Calculated properties

Formula	System	Method	Remark	avg. segregation energy per anti-site atom (ref. substitutional site in bulk NiAl, negative = attractive) [eV]
asymmetric Σ27 35.4° (1 -4 1)/(-11 -4 5) GB in CsCl-type NiAl with Ni on Al sites	areal antisite concentration of 3.83 nm⁻², lowest-energy geometry obtained	r2SCAN	not checked against measurements	-0.61